In-Ga-Zn oxide (amorphous, 10:1:1 metal atomic ratio), O atom (neighbours Zn at 2.02 Å (which has 5 O), In at 2.12 Å (5 O), In at 2.19 Å (6 O), In at 2.23 Å (6 O); 2.54 Å from the defect) at an O vacancy (charge 0; the missing O was bonded to 4 In; nearest metals In at 1.7 Å, In at 2.3 Å, In at 2.6 Å, In at 2.7 Å and Ga at 3.4 Å) by HSE06 on r2SCAN geometries (remark: such values missed their lab check; a learned potential made the glass; it may ionize in a larger cell) => ¹⁷O quadrupolar coupling constant C_Q -1.53 MHz, electric-field-gradient (EFG) asymmetry η 0.59
Al3Ir (space group P63/mmc), interstitial Ir by DFT (r2SCAN) (remark: this method missed its lab check on diffusion in compounds; a lower path may exist; may depend on the cell's size; may not be converged with the cell's size; the crystal distorts easily, so it may depend on the cell) => basal-plane migration energy 1.03 eV, migration energy along the c axis 2.35 eV, migration barrier along the c axis relative to the lowest metastable state on the path 1.94 eV